Relaxed structures from a DFT study of interstitial H near the interface of amorphous SiO2 on β-Ga2O3(-201)

They can include metastable forms and reference structures, such as a clean host or a free molecule. Learned potentials proposed many of the starting structures, and made any amorphous part.

A periodic cell (Ga60HO156Si33, charge +1), relaxed in HSE06:
250
Lattice="10.5862 0 0 0.3246 10.5813 0 0 0 27.0751" pbc="T T T"
Ga 7.98 0.617 0.342
Ga 4.098 6.852 0.297
Ga 10.256 2.926 0.637
Ga 1.75 4.792 0.698
O 9.758 1.145 0.849
O 3.495 5.197 0.868
O 5.81 7.199 0.924
O 8.042 9.44 0.951
O 1.411 3.059 1.13
O 8.975 6.59 1.056
O 2.041 0.348 1.2
Ga 6.361 8.862 1.345
O 10.722 8.955 1.259
O 6.933 1.653 1.401
O 3.023 8.02 1.387
O 4.098 2.402 1.476
O 9.052 3.906 1.544
O 6.273 4.498 1.463
O 5.113 10.128 1.509
O 0.81 6.009 1.693
Ga 9.023 8.312 2.14
Ga 0.238 0.119 2.16
Ga 4.542 4.106 2.217
Ga 5.295 1.231 2.309
Ga 7.425 3.262 2.268
Ga 6.559 6.118 2.348
Ga 2.469 2.121 2.417
Ga 3.532 9.606 2.431
Ga 1.508 7.538 2.461
Ga 9.698 5.451 2.557
O 7.208 7.997 2.965
O 0.775 1.522 3.286
O 1.686 9.31 3.338
O 2.983 3.681 3.41
O 7.959 5.339 3.445
O 5.078 5.668 3.407
O 10.041 7.328 3.424
O 9.513 10.12 3.366
O 3.463 0.742 3.451
O 5.789 2.858 3.455
O 6.339 0.081 3.596
O 8.536 2.318 3.611
O 0.149 4.365 3.721
O 4.558 8.521 3.665
O 2.341 6.514 3.79
Ga 7.879 0.761 4.212
Ga 10.234 2.675 4.202
H 9.982 9.838 4.163
Ga 1.853 4.808 4.263
Ga 4.058 6.865 4.289
Ga 6.211 9.026 4.271
Ga 3.421 0.928 5.305
Ga 5.579 3.085 5.267
Ga 7.769 5.212 5.294
Ga 9.942 7.288 5.312
Ga 1.599 9.373 5.267
O 7.285 3.531 5.839
O 1.048 7.725 5.841
O 3.26 9.817 5.835
O 5.111 1.391 5.85
O 9.47 5.614 5.869
O 6.584 6.407 6.018
O 8.74 8.509 5.974
O 0.359 10.565 5.951
O 7.88 0.724 6.055
O 2.255 2.12 6.075
O 10.094 2.779 6.061
O 4.429 4.247 6.085
O 1.68 4.892 6.109
O 3.857 7.015 6.118
O 6.036 9.153 6.081
Ga 6.083 0.359 7.149
Ga 0.691 1.541 7.075
Ga 8.29 2.458 7.092
Ga 2.89 3.65 7.132
Ga 10.509 4.527 7.118
Ga 5.055 5.778 7.114
Ga 2.089 6.641 7.11
Ga 7.203 7.912 7.106
Ga 4.245 8.782 7.142
Ga 9.382 10.025 7.058
O 9.498 1.197 8.073
O 8.946 3.943 8.149
O 3.275 5.397 8.128
O 0.528 6.07 8.114
O 5.453 7.537 8.096
O 2.677 8.195 8.093
O 7.619 9.672 8.073
O 4.846 10.35 8.106
O 6.767 1.875 8.162
O 1.098 3.294 8.153
O 10.422 8.926 8.227
O 1.7 0.458 8.287
O 6.11 4.702 8.305
O 8.263 6.798 8.267
O 3.926 2.59 8.366
Ga 9.942 7.265 8.84
Ga 7.778 5.143 8.913
Ga 1.511 9.374 8.867
Ga 3.364 0.933 8.973
Ga 5.593 3.059 8.978
Ga 9.36 1.314 9.936
Ga 0.959 3.407 10.042
Ga 3.135 5.505 9.993
Ga 5.279 7.645 9.972
Ga 7.439 9.796 9.96
O 7.008 8.064 10.38
O 9.169 10.217 10.376
O 4.835 5.938 10.458
O 0.43 1.745 10.555
O 2.643 3.851 10.601
O 9.828 7.288 10.682
O 4.189 8.895 10.674
O 1.319 9.396 10.69
O 5.984 0.348 10.806
O 3.144 1.121 10.779
O 5.637 3.228 10.822
O 7.678 5.187 10.775
O 2.031 6.752 10.757
O 10.367 4.559 10.925
O 8.328 2.267 11.256
Ga 7.978 7.023 11.612
Ga 10.226 9.154 11.611
Ga 0.502 6.165 11.694
Ga 2.703 8.349 11.741
Ga 5.738 4.902 11.82
Ga 1.491 0.685 11.908
Ga 4.665 10.434 11.947
Ga 6.426 1.821 11.967
Ga 3.537 2.787 12.027
Ga 8.777 4.122 11.98
O 8.638 8.644 12.44
O 10.377 0.16 12.622
O 6.365 6.468 12.612
O 2.942 9.985 12.675
O 4.76 1.571 12.764
O 4.189 4.408 12.831
O 0.691 7.847 12.828
Ga 9.123 1.396 12.938
O 1.92 2.294 12.919
O 8.967 5.936 12.941
O 1.428 5.139 13.008
O 3.656 7.26 12.992
O 6.973 3.68 13.161
O 5.702 9.356 13.162
O 7.48 0.728 13.327
O 9.691 3.089 13.336
Ga 7.475 9.498 13.531
Ga 3.093 5.673 13.61
Ga 0.842 3.53 13.739
Ga 5.383 7.626 13.714
Si 8.408 6.561 14.415
O 7.384 7.837 14.51
Si 0.549 7.874 14.462
Si 6.976 3.858 14.82
O 0.848 9.373 14.943
O 1.656 6.847 15.049
O 9.77 7.211 15.036
O 7.786 5.242 15.151
O 0.745 4.182 15.444
O 4.822 7.244 15.396
O 7.642 2.539 15.503
O 5.488 3.968 15.486
O 9.253 0.402 15.613
O 3.139 5.151 15.641
Si 1.499 5.49 15.949
Si 0.479 10.442 16.092
O 1.144 1.14 16.283
Si 8.094 1.269 16.388
O 3.227 2.794 16.422
Si 4.177 4.091 16.404
Si 4.849 8.035 16.759
O 3.897 9.37 16.835
O 6.852 0.352 16.886
O 6.374 8.488 17.134
Si 2.111 2.002 17.287
O 0.939 5.936 17.365
O 0.502 9.562 17.433
O 8.889 1.736 17.7
O 4.489 4.579 17.92
O 4.25 7.143 17.99
Si 6.739 9.797 17.995
O 3.017 1.055 18.201
O 8.081 4.153 18.186
O 1.287 2.944 18.32
Si 3.801 10.111 18.283
O 9.139 6.426 18.71
Si 4.868 5.909 18.806
O 6.467 6.131 18.821
Si 10.758 6.273 18.753
O 5.353 10.132 18.818
Si 8.436 2.736 18.862
Si 0.987 9.21 18.933
O 7.979 9.533 19.012
Si 7.894 5.471 19.108
O 2.573 9.452 19.138
O 0.751 7.661 19.285
O 7.069 2.205 19.559
Si 0.615 3.448 19.714
O 0.543 5.059 19.731
O 9.707 2.838 19.848
O 10.537 10.091 19.831
O 4.297 5.89 20.321
Si 8.989 9.799 20.257
O 7.894 4.98 20.649
Si 6.936 1.562 21.047
O 1.404 3.057 21.045
O 8.09 0.452 21.107
O 5.479 0.901 21.272
O 9.085 8.56 21.301
O 3.302 10.298 21.726
Si 4.385 5.592 21.927
Si 7.29 4.355 22.018
O 7.318 2.738 22.083
Si 4.131 0.826 22.158
O 3.529 2.302 22.198
O 5.729 4.73 22.164
Si 2.327 3.348 22.328
O 3.023 4.803 22.335
O 0.87 8.804 22.536
Si 9.811 8.661 22.748
Si 2.149 9.793 22.808
O 4.506 6.875 22.918
O 8.248 4.926 23.181
O 1.17 0.595 23.297
O 9.265 10.008 23.49
O 9.306 7.357 23.57
O 4.564 0.501 23.68
O 1.445 3.115 23.7
O 3.043 9.206 24.017
Si 8.254 6.235 24.122
O 6.722 6.658 24.264
Si 0.9 1.743 24.367
Si 5.203 7.177 24.378
Si 4.387 9.898 24.631
O 9.908 1.621 24.726
O 5.494 8.755 24.678
Si 8.976 0.267 24.86
O 7.659 0.746 25.636
O 8.708 5.83 25.611
O 4.271 6.659 25.581
O 1.637 1.454 25.803
O 9.893 9.739 25.915
O 4.059 10.5 26.105
O 10.807 7.268 26.319
O 1.78 9.402 26.324
Si 2.24 0.196 26.635
O 10.71 4.669 26.713
Si 0.348 8.821 26.677
Si 9.788 6.067 26.752

A periodic cell (Ga60HO156Si33, charge -1), relaxed in HSE06:
250
Lattice="10.5862 0 0 0.3246 10.5813 0 0 0 27.0751" pbc="T T T"
Ga 4.081 6.861 0.274
Ga 7.997 0.646 0.356
Ga 10.27 2.917 0.675
Ga 1.76 4.786 0.713
O 9.794 1.14 0.776
O 3.508 5.191 0.809
O 5.806 7.206 0.767
O 8.041 9.458 0.845
O 8.989 6.527 1.033
O 1.442 3.044 1.101
O 2.046 0.335 1.2
Ga 6.366 8.857 1.25
O 10.769 8.876 1.242
O 6.94 1.74 1.33
O 6.311 4.514 1.437
O 3.061 8.024 1.405
O 4.106 2.425 1.483
O 5.117 10.134 1.46
O 9.092 3.869 1.63
O 0.844 6.002 1.716
Ga 0.175 0.111 2.235
Ga 5.331 1.255 2.237
Ga 4.578 4.14 2.228
Ga 7.44 3.276 2.343
Ga 6.593 6.156 2.255
Ga 9.017 8.493 2.252
Ga 2.471 2.135 2.426
Ga 1.507 7.574 2.435
Ga 3.579 9.627 2.458
Ga 9.688 5.493 2.563
O 7.204 7.948 2.764
O 9.544 10.108 3.155
O 0.762 1.569 3.278
O 5.077 5.758 3.322
O 1.724 9.324 3.333
O 5.773 2.986 3.449
O 2.972 3.73 3.385
O 10.008 7.312 3.442
O 3.419 0.766 3.458
O 7.943 5.314 3.452
O 6.24 0.273 3.557
O 8.491 2.228 3.68
O 4.659 8.601 3.708
O 10.719 4.394 3.751
O 2.355 6.574 3.801
Ga 7.97 0.508 4.172
Ga 10.179 2.691 4.188
Ga 1.845 4.86 4.238
Ga 4.092 6.946 4.259
Ga 6.358 9.143 4.284
H 7.921 9.257 4.633
Ga 1.55 9.425 5.226
Ga 3.428 0.934 5.299
Ga 5.607 3.08 5.261
Ga 7.77 5.231 5.29
Ga 9.957 7.302 5.313
O 5.094 1.423 5.895
O 7.282 3.564 5.883
O 9.465 5.627 5.893
O 1.055 7.77 5.854
O 3.212 9.853 5.861
O 0.063 0.025 6.036
O 7.895 0.716 6.087
O 2.277 2.139 6.099
O 10.101 2.804 6.074
O 4.456 4.256 6.096
O 1.691 4.921 6.105
O 6.602 6.424 6.054
O 3.87 7.033 6.11
O 5.972 9.191 6.168
O 8.866 8.394 6.285
Ga 6.09 0.354 7.147
Ga 0.709 1.559 7.071
Ga 8.3 2.447 7.063
Ga 2.906 3.676 7.107
Ga 10.51 4.542 7.107
Ga 5.065 5.798 7.102
Ga 2.099 6.678 7.083
Ga 7.194 7.934 7.146
Ga 4.257 8.821 7.122
Ga 9.408 10.048 7.089
O 9.507 1.224 8.101
O 3.275 5.423 8.125
O 0.529 6.103 8.112
O 5.447 7.54 8.126
O 2.702 8.211 8.116
O 7.61 9.697 8.136
O 6.775 1.883 8.189
O 1.103 3.325 8.162
O 8.954 3.938 8.175
O 4.845 10.38 8.165
O 6.092 4.727 8.347
O 1.696 0.511 8.353
O 3.909 2.642 8.406
O 8.219 6.814 8.379
O 10.432 8.999 8.351
Ga 9.927 7.303 8.804
Ga 7.779 5.129 8.915
Ga 1.549 9.401 8.883
Ga 3.37 0.973 8.985
Ga 5.599 3.067 8.97
Ga 9.353 1.343 9.929
Ga 0.956 3.425 10.028
Ga 3.133 5.527 9.969
Ga 5.272 7.676 9.971
Ga 7.42 9.836 9.98
O 4.814 5.979 10.497
O 6.977 8.116 10.464
O 9.135 10.276 10.465
O 0.405 1.785 10.607
O 2.621 3.893 10.631
O 9.83 7.311 10.686
O 4.195 8.919 10.716
O 1.339 9.432 10.725
O 3.144 1.157 10.808
O 5.613 3.239 10.837
O 7.66 5.188 10.8
O 2.046 6.772 10.781
O 5.976 0.372 10.867
O 10.367 4.577 10.937
O 8.317 2.297 11.268
Ga 7.993 7.033 11.602
Ga 10.229 9.171 11.607
Ga 0.504 6.187 11.674
Ga 5.74 4.924 11.8
Ga 2.706 8.377 11.762
Ga 1.494 0.696 11.915
Ga 6.413 1.855 12.002
Ga 3.54 2.796 12.012
Ga 8.782 4.136 11.977
Ga 4.67 10.456 11.975
O 8.67 8.632 12.488
O 6.378 6.461 12.65
O 10.389 0.166 12.658
O 2.949 10.01 12.711
O 4.753 1.594 12.807
O 4.2 4.414 12.841
O 0.698 7.85 12.839
Ga 9.124 1.407 12.889
O 1.929 2.31 12.941
O 1.409 5.166 13.026
O 8.961 5.937 12.95
O 3.651 7.287 13.028
O 6.964 3.664 13.183
O 5.7 9.374 13.209
O 9.682 3.098 13.345
O 7.492 0.742 13.353
Ga 7.482 9.51 13.525
Ga 3.092 5.676 13.564
Ga 0.834 3.54 13.726
Ga 5.393 7.631 13.723
Si 8.392 6.565 14.41
O 7.381 7.848 14.534
Si 0.537 7.867 14.464
Si 6.97 3.857 14.827
O 9.762 7.2 15.044
O 0.836 9.367 14.951
O 1.648 6.863 15.079
O 7.773 5.245 15.16
O 0.74 4.179 15.445
O 4.834 7.235 15.411
O 7.638 2.548 15.536
O 5.483 3.956 15.505
O 9.233 0.38 15.644
O 3.131 5.148 15.648
Si 1.495 5.488 15.942
Si 0.464 10.43 16.096
O 1.126 1.132 16.298
Si 8.081 1.264 16.396
O 3.214 2.787 16.437
Si 4.162 4.088 16.4
Si 4.849 8.031 16.764
O 3.899 9.369 16.839
O 6.829 0.359 16.9
O 6.369 8.485 17.158
Si 2.094 1.996 17.294
O 0.939 5.913 17.373
O 0.501 9.545 17.435
O 8.873 1.717 17.72
O 4.475 4.572 17.921
O 4.242 7.143 17.996
Si 6.73 9.8 18.006
O 2.995 1.044 18.211
O 8.066 4.138 18.182
O 1.269 2.934 18.331
Si 3.792 10.104 18.288
Si 10.748 6.259 18.747
O 9.128 6.413 18.698
Si 4.857 5.9 18.8
O 6.457 6.122 18.814
O 5.342 10.135 18.829
Si 8.415 2.726 18.869
Si 0.983 9.195 18.932
O 7.974 9.538 19.018
Si 7.882 5.459 19.099
O 2.571 9.429 19.137
O 0.737 7.647 19.285
O 7.047 2.201 19.568
Si 0.594 3.44 19.724
O 0.521 5.051 19.738
O 10.541 10.085 19.827
O 9.686 2.835 19.854
O 4.283 5.874 20.31
Si 8.993 9.796 20.259
O 7.883 4.966 20.638
O 8.11 0.461 21.097
Si 6.936 1.549 21.058
O 1.376 3.054 21.055
O 5.497 0.859 21.29
O 9.083 8.554 21.291
O 3.315 10.264 21.699
Si 4.38 5.577 21.917
Si 7.285 4.346 22.015
Si 4.124 0.805 22.146
O 3.535 2.288 22.11
O 7.317 2.729 22.085
O 5.719 4.705 22.141
Si 2.332 3.323 22.323
O 3.023 4.782 22.323
O 0.868 8.788 22.513
Si 9.807 8.653 22.749
Si 2.152 9.772 22.79
O 4.515 6.869 22.878
O 1.193 0.592 23.241
O 8.244 4.922 23.162
O 9.292 7.342 23.545
O 9.264 10 23.472
O 4.51 0.525 23.684
O 1.488 3.08 23.703
O 3.042 9.184 23.992
Si 8.248 6.222 24.126
O 6.709 6.634 24.248
Si 0.929 1.702 24.365
Si 5.196 7.181 24.355
O 5.51 8.766 24.585
Si 4.378 9.886 24.623
O 9.937 1.59 24.685
Si 9.005 0.24 24.867
O 4.224 6.699 25.526
O 7.694 0.735 25.621
O 8.721 5.795 25.586
O 1.675 1.386 25.772
O 9.953 9.692 25.863
O 4.068 10.449 26.101
O 0.228 7.219 26.276
O 1.81 9.343 26.316
Si 2.249 0.143 26.662
O 10.709 4.638 26.719
Si 0.37 8.765 26.678
Si 9.79 6.034 26.756

A periodic cell (Ga60HO156Si33, charge -1), relaxed in HSE06:
250
Lattice="10.5862 0 0 0.3246 10.5813 0 0 0 27.0751" pbc="T T T"
Ga 4.022 6.839 0.24
Ga 7.994 0.657 0.36
Ga 10.282 2.885 0.68
Ga 1.771 4.748 0.714
O 5.745 7.183 0.684
O 8.053 9.463 0.746
O 9.799 1.111 0.819
O 3.516 5.152 0.798
O 9.04 6.5 0.987
O 1.447 3.011 1.123
Ga 6.38 8.825 1.137
O 2.093 0.323 1.219
O 10.752 8.89 1.228
O 6.957 1.674 1.435
O 6.302 4.473 1.43
O 3.018 7.997 1.397
O 4.14 2.371 1.508
O 5.154 10.101 1.506
O 9.087 3.855 1.589
O 0.857 5.968 1.709
Ga 4.576 4.094 2.217
Ga 6.576 6.14 2.192
Ga 9.013 8.447 2.155
Ga 0.138 0.066 2.289
Ga 5.345 1.187 2.351
Ga 2.493 2.084 2.42
Ga 7.448 3.276 2.352
Ga 3.574 9.586 2.434
Ga 9.687 5.473 2.539
Ga 1.481 7.541 2.459
O 7.26 7.873 2.513
O 9.488 10.036 3.213
O 0.777 1.522 3.306
O 5.087 5.722 3.313
O 1.699 9.316 3.335
O 2.978 3.692 3.39
O 7.935 5.272 3.43
O 10.028 7.296 3.402
O 3.482 0.736 3.474
O 5.788 2.896 3.476
O 6.344 0.069 3.658
O 8.534 2.255 3.671
O 0.138 4.376 3.736
O 4.587 8.553 3.706
O 2.344 6.54 3.808
Ga 8.015 0.578 4.171
Ga 10.223 2.683 4.205
Ga 1.847 4.827 4.237
Ga 4.079 6.885 4.266
Ga 6.271 8.982 4.346
H 7.369 7.979 4.676
Ga 1.544 9.43 5.236
Ga 3.427 0.929 5.318
Ga 5.596 3.085 5.285
Ga 7.755 5.244 5.275
Ga 9.922 7.341 5.277
O 1.029 7.777 5.844
O 5.087 1.428 5.913
O 7.283 3.563 5.87
O 9.452 5.661 5.873
O 3.201 9.855 5.881
O 0.066 0.045 6.041
O 7.903 0.708 6.061
O 2.27 2.142 6.101
O 10.099 2.816 6.08
O 4.438 4.258 6.105
O 1.678 4.918 6.104
O 3.859 7.026 6.117
O 6.593 6.356 6.158
O 8.837 8.484 6.212
O 5.937 9.247 6.232
Ga 0.705 1.572 7.083
Ga 8.291 2.462 7.064
Ga 2.891 3.679 7.119
Ga 10.495 4.565 7.097
Ga 5.039 5.793 7.142
Ga 2.084 6.686 7.07
Ga 7.184 7.949 7.117
Ga 9.406 10.069 7.095
Ga 6.064 0.359 7.175
Ga 4.241 8.835 7.162
O 9.491 1.243 8.105
O 3.257 5.427 8.134
O 0.521 6.111 8.11
O 5.424 7.551 8.145
O 2.679 8.215 8.12
O 7.613 9.715 8.143
O 6.769 1.891 8.183
O 1.092 3.334 8.166
O 8.939 3.966 8.159
O 4.822 10.396 8.214
O 10.424 9.004 8.346
O 1.678 0.523 8.37
O 3.898 2.65 8.421
O 6.071 4.723 8.383
O 8.22 6.847 8.366
Ga 9.927 7.31 8.815
Ga 7.763 5.16 8.9
Ga 1.535 9.409 8.891
Ga 3.347 0.99 9.011
Ga 5.591 3.062 8.99
Ga 9.347 1.351 9.936
Ga 0.949 3.433 10.033
Ga 3.122 5.535 9.979
Ga 5.263 7.687 9.986
Ga 7.415 9.843 9.986
O 4.801 5.989 10.511
O 6.971 8.124 10.472
O 9.132 10.283 10.47
O 0.397 1.795 10.616
O 2.613 3.901 10.642
O 9.825 7.319 10.692
O 4.185 8.928 10.734
O 1.33 9.439 10.732
O 3.129 1.171 10.831
O 7.657 5.203 10.793
O 2.036 6.781 10.789
O 5.973 0.379 10.88
O 5.605 3.239 10.854
O 10.362 4.587 10.939
O 8.311 2.305 11.272
Ga 7.987 7.039 11.606
Ga 10.223 9.181 11.615
Ga 0.496 6.194 11.683
Ga 5.732 4.93 11.804
Ga 2.694 8.384 11.774
Ga 1.486 0.708 11.934
Ga 6.405 1.86 12.019
Ga 3.532 2.803 12.029
Ga 8.775 4.144 11.973
Ga 4.661 10.461 11.989
O 8.665 8.639 12.493
O 10.381 0.176 12.668
O 6.375 6.465 12.655
O 2.938 10.017 12.725
O 4.744 1.597 12.823
O 0.694 7.858 12.846
Ga 9.117 1.419 12.896
O 4.195 4.42 12.85
O 1.92 2.32 12.959
O 1.402 5.175 13.035
O 8.958 5.945 12.952
O 3.645 7.293 13.035
O 6.96 3.668 13.187
O 5.695 9.38 13.22
O 9.673 3.111 13.348
O 7.488 0.75 13.363
Ga 7.478 9.516 13.532
Ga 3.087 5.683 13.572
Ga 0.823 3.552 13.738
Ga 5.388 7.636 13.725
Si 8.39 6.571 14.414
Si 0.535 7.875 14.471
O 7.378 7.853 14.538
Si 6.971 3.862 14.831
O 9.759 7.207 15.049
O 0.835 9.376 14.955
O 1.645 6.872 15.089
O 7.771 5.252 15.163
O 4.831 7.239 15.413
O 7.642 2.556 15.542
O 5.481 3.958 15.506
O 0.731 4.191 15.456
O 3.129 5.152 15.645
O 9.234 0.385 15.652
Si 1.494 5.496 15.95
Si 0.464 10.434 16.104
O 1.124 1.136 16.313
Si 8.082 1.271 16.402
O 3.209 2.792 16.439
Si 4.16 4.091 16.398
Si 4.849 8.04 16.763
O 3.902 9.38 16.84
O 6.827 0.368 16.901
O 6.37 8.493 17.154
Si 2.096 2.002 17.303
O 0.954 5.921 17.387
O 0.504 9.54 17.438
O 8.872 1.717 17.729
O 4.473 4.579 17.917
O 4.242 7.153 17.995
Si 6.732 9.806 18.005
O 3.003 1.053 18.217
O 8.084 4.146 18.167
O 1.275 2.94 18.344
Si 3.797 10.112 18.291
O 9.137 6.423 18.693
Si 4.862 5.908 18.791
O 6.463 6.127 18.79
Si 10.756 6.266 18.756
O 5.347 10.138 18.833
Si 8.42 2.738 18.87
Si 0.989 9.199 18.936
O 7.98 9.542 19.012
Si 7.889 5.468 19.081
O 2.575 9.437 19.139
O 0.743 7.654 19.299
O 7.044 2.229 19.567
Si 0.598 3.447 19.736
O 0.523 5.058 19.749
O 10.547 10.096 19.825
O 9.689 2.843 19.859
O 4.294 5.883 20.302
Si 8.997 9.811 20.252
O 7.881 4.971 20.617
O 8.113 0.481 21.078
Si 6.938 1.568 21.053
O 1.38 3.059 21.069
O 5.5 0.874 21.289
O 9.082 8.579 21.295
O 3.314 10.276 21.706
Si 4.389 5.584 21.906
Si 7.291 4.358 22
O 3.544 2.293 22.13
O 7.33 2.742 22.084
O 5.723 4.705 22.129
Si 4.132 0.809 22.152
Si 2.344 3.333 22.331
O 3.032 4.793 22.314
O 0.859 8.815 22.53
Si 9.794 8.693 22.757
Si 2.155 9.786 22.803
O 4.539 6.877 22.863
O 8.252 4.959 23.13
O 1.215 0.609 23.269
O 9.262 10.057 23.461
O 9.253 7.395 23.558
O 4.533 0.507 23.683
O 1.513 3.099 23.721
O 3.05 9.184 23.996
Si 8.245 6.235 24.125
O 6.696 6.597 24.303
Si 0.963 1.722 24.391
Si 5.183 7.16 24.361
O 5.513 8.742 24.605
Si 4.392 9.874 24.626
O 9.972 1.62 24.716
Si 9.027 0.275 24.869
O 4.159 6.679 25.488
O 7.725 0.791 25.627
O 8.779 5.773 25.551
O 1.716 1.403 25.795
O 9.98 9.698 25.826
O 4.097 10.44 26.108
O 0.27 7.226 26.262
O 1.827 9.363 26.327
Si 2.283 0.151 26.677
O 0.169 4.613 26.694
Si 9.847 6.015 26.72
Si 0.385 8.777 26.662
